Simulation summary

1. As vacancy with 2 added F near the interface of Al2O3 on As-terminated In0.5Ga0.5As(001), 1.1 Å into the In0.5Ga0.5As from its upper (001) interface with Al2O3, arsenic-terminated (interface 1): r²SCAN (remark: one site in one model; shallow levels aren't counted) charge state stable throughout the band gap of In0.5Ga0.5As 1 e